Calculated properties

Compound, System, Functional, Remark, Result
amorphous 1:3:6 indium-gallium-zinc oxide, "Zn atom (bonded to 4 O; 3.81 Å from the defect) at interstitial H (charge -1; as a hydroxyl; nearest metals Zn at 2.4 Å, Ga at 2.4 Å, Ga at 2.6 Å, Ga at 2.8 Å and Zn at 3.1 Å)", LAK on r2SCAN geometries, "such values missed their lab check; a learned potential made the glass; metals trap two of the electrons, and in HSE06 such forms are almost never as stable as charge +1", quadrupole coupling C_Q of ⁶⁷Zn 20.9 MHz
amorphous In-Zn oxide (In:Zn = 1:5), "Zn atom (bonded to 4 O; 3.20 Å from the defect) at interstitial H (charge -1; as H on metal; nearest metals In at 1.8 Å, Zn at 1.8 Å, Zn at 2.8 Å, Zn at 2.9 Å and Zn at 3.0 Å)", r2SCAN, such values missed their lab check; a learned potential made the glass; usually not the lowest form at this charge, quadrupole coupling C_Q of ⁶⁷Zn -11.3 MHz; field-gradient asymmetry η 0.31
amorphous Ga-Zn oxide (Ga:Zn = 1:2), "Zn atom (bonded to 4 O; 2.56 Å from the defect) at an O vacancy (charge +2; the missing O was bonded to 1 Ga and 2 Zn; nearest metals Zn at 2.3 Å, Zn at 2.6 Å, Ga at 2.9 Å, Zn at 3.1 Å and Zn at 3.1 Å)", LAK on r2SCAN geometries, such values missed their lab check; a learned potential made the glass, quadrupole coupling C_Q of ⁶⁷Zn 17.8 MHz
amorphous 1:3:2 indium-gallium-zinc oxide, "Zn atom (bonded to 3 O; 3.19 Å from the defect) at an O vacancy (charge 0; the missing O was bonded to 2 In, 1 Ga and 1 Zn; nearest metals In at 1.8 Å, Zn at 1.9 Å, In at 2.3 Å, Zn at 3.2 Å and Ga at 3.2 Å)", LAK on r2SCAN geometries, "such values missed their lab check; a learned potential made the glass; includes a lasting rearrangement of the glass; the sign means little, as η is near 1", quadrupole coupling C_Q of ⁶⁷Zn 48.3 MHz
amorphous 2:1:2 indium-gallium-zinc oxide, "Zn atom (bonded to 4 O; 3.26 Å from the defect) at interstitial H (charge +1; as a hydroxyl; nearest metals Zn at 2.5 Å, In at 2.6 Å, In at 2.7 Å, Zn at 2.9 Å and In at 3.1 Å)", LAK on r2SCAN geometries, such values missed their lab check; a learned potential made the glass, quadrupole coupling C_Q of ⁶⁷Zn -25.3 MHz
amorphous 1:1:4 indium-gallium-zinc oxide, "Zn atom (bonded to 4 O; 3.63 Å from the defect) at interstitial H (charge -1; as a hydroxyl; nearest metals Zn at 2.5 Å, Zn at 2.5 Å, Zn at 2.5 Å, Zn at 2.8 Å and Ga at 3.2 Å)", HSE06 on r2SCAN geometries, "such values missed their lab check; a learned potential made the glass; it may ionize in a larger cell; metals trap two of the electrons, and in HSE06 such forms are almost never as stable as charge +1; the sign means little, as η is near 1", quadrupole coupling C_Q of ⁶⁷Zn 13.9 MHz
amorphous 3:2:1 indium-gallium-zinc oxide, "Zn atom (bonded to 6 O; to 5 O without the defect; 2.61 Å from the defect) at interstitial H (charge -1; as a hydroxyl; nearest metals Zn at 2.4 Å, Zn at 2.6 Å, Ga at 2.7 Å, In at 2.7 Å and In at 3.0 Å)", LAK on r2SCAN geometries, "such values missed their lab check; a learned potential made the glass; metals trap two of the electrons, and in HSE06 such forms are almost never as stable as charge +1; includes a lasting rearrangement of the glass", quadrupole coupling C_Q of ⁶⁷Zn -5.1 MHz
amorphous In-Zn oxide (In:Zn = 1:2), "Zn atom (bonded to 5 O; 3.35 Å from the defect) at interstitial H (charge +1; as a hydroxyl; nearest metals Zn at 2.5 Å, Zn at 2.6 Å, Zn at 2.6 Å, Zn at 2.7 Å and Zn at 2.9 Å)", r2SCAN, such values missed their lab check; a learned potential made the glass, quadrupole coupling C_Q of ⁶⁷Zn -8.1 MHz; field-gradient asymmetry η 0.77
amorphous 1:2:1 indium-gallium-zinc oxide, "Zn atom (bonded to 4 O; 3.29 Å from the defect) at interstitial H (charge +1; as a hydroxyl; nearest metals Ga at 2.5 Å, In at 2.7 Å, In at 3.0 Å, Zn at 3.0 Å and Ga at 3.1 Å)", LAK on r2SCAN geometries, such values missed their lab check; a learned potential made the glass, quadrupole coupling C_Q of ⁶⁷Zn 29.3 MHz
amorphous GaZnO_x (Ga/Zn = 2/1), "Zn atom (bonded to 3 O; to 4 O without the defect; 2.42 Å from the defect) at interstitial H (charge -1; as a hydroxyl; nearest metals Ga at 2.3 Å, Zn at 2.4 Å, Ga at 2.5 Å, Ga at 2.5 Å and Zn at 2.7 Å)", LAK on r2SCAN geometries, such values missed their lab check; a learned potential made the glass; metals trap two of the electrons; includes a lasting rearrangement of the glass, quadrupole coupling C_Q of ⁶⁷Zn -21.6 MHz
amorphous Ga-Zn oxide (Ga:Zn = 1:5), "Zn atom (bonded to 4 O; 3.36 Å from the defect) at an O vacancy (charge 0; the missing O was bonded to 1 Ga and 3 Zn; nearest metals Zn at 1.5 Å, Zn at 1.6 Å, Zn at 1.6 Å, Ga at 2.6 Å and Zn at 3.2 Å)", LAK on r2SCAN geometries, such values missed their lab check; a learned potential made the glass, quadrupole coupling C_Q of ⁶⁷Zn 20.5 MHz
amorphous 5:1:6 indium-gallium-zinc oxide, "Zn atom (bonded to 4 O; 3.31 Å from the defect) at interstitial H (charge -1; as H on metal; nearest metals Zn at 1.7 Å, In at 1.9 Å, Zn at 2.2 Å, Zn at 3.3 Å and Zn at 3.3 Å)", r2SCAN, such values missed their lab check; a learned potential made the glass; usually not the lowest form at this charge, quadrupole coupling C_Q of ⁶⁷Zn 28.5 MHz; field-gradient asymmetry η 0.58
amorphous 2:1:1 indium-gallium-zinc oxide, "Zn atom (bonded to 3 O and 1 H; to 4 O without the defect; 1.88 Å from the defect) at an O vacancy holding one H (charge -1; as H on metal; the missing O was bonded to 1 In, 2 Ga and 1 Zn; nearest metals Ga at 1.6 Å, Ga at 1.6 Å, Zn at 2.1 Å, In at 2.1 Å and In at 3.7 Å)", HSE06 on r2SCAN geometries, "such values missed their lab check; a learned potential made the glass; it may ionize in a larger cell; metals trap two of the electrons, and in HSE06 such forms are almost never as stable as charge +1", quadrupole coupling C_Q of ⁶⁷Zn 33.9 MHz
amorphous In-Ga-Zn oxide (In:Ga:Zn = 1:1:2), "Zn atom (neighbours O at 1.83, 1.90 and 1.92 Å; nearest metal Zn at 2.84 Å; 2.75 Å from the defect) at an O vacancy (charge +2; the missing O was bonded to 2 In and 2 Zn; nearest metals Zn at 1.8 Å, In at 2.3 Å, In at 2.3 Å, Zn at 2.8 Å and Ga at 3.3 Å)", LAK on r2SCAN geometries, such values missed their lab check; a learned potential made the glass, quadrupole coupling C_Q of ⁶⁷Zn 57.1 MHz; field-gradient asymmetry η 0.42
InGaZnO4 quenched into the amorphous state at 270 K ps⁻¹, "Zn atom (bonded to 4 O; 2.53 Å from the defect) at an O vacancy (charge +2; the missing O was bonded to 1 In, 1 Ga and 1 Zn; nearest metals Zn at 1.9 Å, In at 2.2 Å, Zn at 2.5 Å, Ga at 3.1 Å and Zn at 3.4 Å)", LAK on r2SCAN geometries, such values missed their lab check; a learned potential made the glass; includes a lasting rearrangement of the glass, quadrupole coupling C_Q of ⁶⁷Zn 29.4 MHz
amorphous 2:1:3 indium-gallium-zinc oxide, "Zn atom (bonded to 4 O; 3.89 Å from the defect) at an O vacancy (charge +2; the missing O was bonded to 3 In and 1 Zn; nearest metals In at 2.1 Å, In at 2.4 Å, In at 2.7 Å, Zn at 2.8 Å and Zn at 3.4 Å)", r2SCAN, such values missed their lab check; a learned potential made the glass; includes a lasting rearrangement of the glass, quadrupole coupling C_Q of ⁶⁷Zn 21.9 MHz; field-gradient asymmetry η 0.61